| crystal | system | functional | remark | result |
|---|---|---|---|---|
| decomposition of adsorbed Si<sub>3</sub>H<sub>8</sub> to adsorbed SiH<sub>3</sub>SiHSiH<sub>3</sub> and adsorbed H on silicon-terminated tetragonal MoSi<sub>2</sub>(112) with 16.9 extra silicon atoms preadsorbed per square nanometer | periodic surface cell of 1.24 square nanometres | optB88-vdW//rev-vdW-DF2 | not checked against measurements; the surface itself rearranges; the layer rearranges into a lower form than its reference; the layer has a lower arrangement that the search missed | energy of reaction with all species adsorbed separately -1.37 eV |
| a-Si<sub>3</sub>N<sub>4</sub> with 4.3 NH<sub>2</sub>/nm² and 4.3 NH/nm² | reaction N-H* + HfCp2Me2 → N-Hf(C5H5)2Me* + CH4 (HfCp2Me2 = bis(cyclopentadienyl)dimethylhafnium) at a full inhibitor layer of acetic acid (bound by AcOH + NH2* → C2H3O2* + NH3; 4.3 per nm²), 1.16 nm² periodic slab model | HSE06-D3(BJ)//r²SCAN+rVV10 | not checked against measurements; its edge-sharing tetrahedra may be unusually reactive; one patch of a glass that a learned potential made; the slab has a lower form | ΔE, separated reactants → adsorbed products 0.84 eV; overall energy change of reaction from isolated reactants to isolated products -0.49 eV |
| CH<sub>3</sub>N(CH<sub>3</sub>)CH<sub>2</sub>CHN(CH)CH<sub>3</sub>* → CH<sub>3</sub>N(CH<sub>3</sub>)CH<sub>2</sub>CHN(C)CH<sub>3</sub>* + H* on Al/Co-terminated CoAl(110) | - | r²SCAN+rVV10//rev-vdW-DF2 | not checked against measurements; the slab's lower magnetic state isn't used | energy of reaction with all species adsorbed separately -0.53 eV |
| bare Ru(0001) | reaction HfCp(NMe2)3 → C11H22HfN3* + H* (by C-H scission; HfCp(NMe2)3 = (cyclopentadienyl)tris(dimethylamido)hafnium) at a full inhibitor layer of C6H6 (bound by C6H6 → C6H6*; 2.5 per nm²), less one molecule per cell,, 1.57 nm² cell | r²SCAN+rVV10 | not checked against measurements; the inhibitors move aside, over an unknown barrier | ΔE, separated reactants → adsorbed products -1.69 eV |
| NiAl(110) (clean surface) | reaction MoO2Cl2 → MoO2Cl* + Cl*, 0.92 nm² periodic slab model | optB88-vdW//r²SCAN+rVV10 | not checked against measurements | ΔE, separated reactants → adsorbed products -2.39 eV |
| clean W(110) | reaction WCl5 → WCl4* + Cl*, 1.13 nm² periodic slab model | RPBE//r²SCAN+rVV10 | not checked against measurements | ΔE, separated reactants → adsorbed products -3.58 eV |
| the reaction cyclo[CCCHCHCHCHCHCH]* → CHCHCHCHCCCHCH* on Si-terminated IrSi(011) (axes b < a < c) | - | RPBE//rev-vdW-DF2 | not checked against measurements | energy of reaction with all species adsorbed separately -0.55 eV |
| surface reaction AlI<sub>2</sub>_ads → AlI_ads + I_ads on single-crystal Mo(321) | - | RPBE//rev-vdW-DF2 | this method puts whole depositions too far uphill; a bond is so stretched that an adsorbate may be little more than its pieces | energy of reaction with all species adsorbed separately -1.49 eV |
| clean Cu(111) | reaction IMe → C5H7N2* + H* (by C-H scission; IMe = 1,3-dimethylimidazol-2-ylidene), 0.88 nm² periodic slab model | rev-vdW-DF2//r²SCAN+rVV10 | not checked against measurements | ΔE, separated reactants → adsorbed products -1.08 eV |
| elementary step H<sub>2</sub>* → 2H* on Rh(111) in the presence of 9.9 CO* per nm² | periodic surface cell of 1.01 square nanometres | RPBE//rev-vdW-DF2 | not checked against measurements | energy of reaction with all species adsorbed separately -0.62 eV |
| Ir(211) surface reaction C<sub>6</sub>H<sub>6</sub>* + O* → c-CCHCHCHCHCH* + OH* | - | optB88-vdW//rev-vdW-DF2 | not checked against measurements | energy of reaction with all species adsorbed separately 0.54 eV |
| methylated amorphous SiO<sub>2</sub> with 2.8 × 10¹⁴ Si-CH<sub>3</sub>/cm² and 1.4 × 10¹⁴ OH/cm² (SiOCH model) | reaction BuCCH → C6H9* + H* (by C-H scission, opening one of the surface's Si-O bonds; BuCCH = 1-hexyne), 1.45 nm² periodic slab model | optB88-vdW//r²SCAN+rVV10 | not checked against measurements; one patch of a glass that a learned potential made; the slab may have a lower form | ΔE, separated reactants → adsorbed products, annealed surface -0.54 eV |
| reaction cyclo[CH(SiI2)CHCHCHCH]* → cyclo[CH(SiI)CHCHCHCH]* + I* on Si-terminated TiSi(210) (axes b < c < a) | - | rev-vdW-DF2 | not checked against measurements | energy of reaction with all species adsorbed separately 0.01 eV |
| Si(110), with one H on each top Si atom | etch step (*Si)SiF3 + H2O(g) → *SiH + SiF3(OH)(g) (H2O breaking the last Si-Si back bond; once the site has reacted with 2 HF), 1.25 nm² cell | HSE06-D3(BJ)//r²SCAN+rVV10 with a CCSD(T) cluster correction | not checked against measurements; may include the relief of strain in an etched pit | relative energy of the separated products (separated reactants = 0) -2.30 eV; adsorbed product complex energy with respect to the isolated reactants -2.63 eV; desorption energy of the gas-phase product 0.33 eV |
| reaction Al(Me-amd)(CH3)* → Al(Me-amd)* + CH3* on Al-terminated θ-CuAl2(001) | Me-amd: N,N'-dimethylacetamidinate | RPBE//rev-vdW-DF2 | this method puts whole depositions too far uphill | energy of reaction with all species adsorbed separately 0.48 eV |
| CH<sub>3</sub>CCH<sub>3</sub>* → CH<sub>3</sub>CCH<sub>2</sub>* + H* on N/Ti-terminated TiN(100) | - | RPBE//rev-vdW-DF2 | not checked against measurements | energy of reaction with all species adsorbed separately -0.01 eV |